antimonselite (Sb₂Se₃), Znᵢ defect, using elemental reference phases for the atomic chemical potentials by HSE06 (remark: a lower state may be missing; not checked against measurements) => formation energy with Fermi level in mid gap -0.36 eV, most stable charge with Fermi level in mid gap 2 e, formation energy with Fermi level at valence band top (charge +2) -1.80 eV, formation energy with Fermi level at valence band top (charge 0) 0.04 eV